Formula, Case, Theory, Remark, "Change in adsorbate binding energy from the clean surface (positive = weakened, negative = strengthened) [eV]"
H2 on Me-amd-precovered Ru(0001) (1.9 Me-amd/nm²), "1.59 nm² cell, Me-amd: N,N'-dimethylacetamidinate", optB88-vdW//rev-vdW-DF2, the same calculation in rev-vdW-DF2 missed its lab check on clean surfaces; it may split as it lands; the clean surface's cell may differ in width, 0.01